{"compound": "NiPt3Si8", "space_group": "Pm-3m, No. 221", "method": "PET-OMAD-S (machine-learned potential)", "volume [Å³/atom]": 15.2}
{"compound": "RbAlSi", "space_group": "P63/mmc, No. 194", "system": "lattice fixed to that of KAlSi", "method": "DFT-PBEsol", "remark": "without LO-TO splitting", "highest zone-center phonon frequency [cm-1]": 442}
{"compound": "wurtzite BeTe", "space_group": "P63mc, No. 186", "system": "biaxial ε∥ = -0.75%, (11-20) plane", "method": "DFT-PBEsol", "computed smallest direct gap [eV]": 2.692, "measured": "unstrained BeTe (F-43m): smallest direct gap 4.1 eV (298 K)"}
{"compound": "La2CoGe", "space_group": "R3m, No. 160", "method": "DFT (r2SCAN)", "volume [Å³/atom]": 29.4}
{"compound": "Ni4Cu3", "space_group": "R3", "method": "DFT (r2SCAN)", "remark": "without LO-TO splitting", "highest zone-center phonon frequency [cm-1]": 272}
{"compound": "RbCoSe2", "space_group": "I-4m2, No. 119", "method": "OFR2", "volume [Å³/atom]": 24.4}
{"compound": "Ga2Al2P3Sb", "space_group": "Amm2", "method": "PET-MAD-S 1.6 (machine-learned potential)", "elastic Debye temperature [K]": 380.2}
{"compound": "K2Tl3InBr6", "space_group": "C2, No. 5", "method": "hybrid DFT (HSE06)", "remark": "doubtful: it includes the strain energy of another functional's geometry", "energy of mixing from KTl2Br3 and KIn2Br3 in the Immm structure [meV/atom]": 0.015}
{"compound": "PdNi5", "space_group": "Cmmm, No. 65", "method": "DFT (LDA)", "net magnetic moment [μB/atom]": 0.57}
{"compound": "Mg3CdZr4Zn4", "space_group": "I4mm, No. 107", "method": "r2SCAN+SOC", "density of states within about 0.4 eV of the Fermi level [states/eV per atom]": 0.535, "energy of mixing from MgZrZn and CdZrZn in the P4/nmm structure [meV/atom]": -15.69}
{"compound": "K2HgSe", "space_group": "Fm-3m", "method": "vdW-DF", "volume [Å³/atom]": 32.5}
{"compound": "TaWMo2As4", "space_group": "Amm2, No. 38", "method": "DFT-PBEsol", "formation energy [eV/atom]": -0.28}
{"compound": "PtAg2Cu3", "space_group": "P2/m, No. 10", "method": "hybrid DFT (HSE06)", "volume [Å³/atom]": 14.4}
{"compound": "HfSc2B6", "space_group": "P6/mmm, No. 191", "method": "DFT-PBEsol", "phonon-limited resistivity at 300 K [μΩ cm]": 8.4}
{"compound": "ordered Cd0.75Mg0.25Te", "space_group": "P-4m2, No. 115", "method": "DFT-PBEsol", "volume [Å³/atom]": 34.0}
{"compound": "Cd2Al2O5", "space_group": "R3m", "method": "hybrid DFT (HSE06)", "volume [Å³/atom]": 11.7}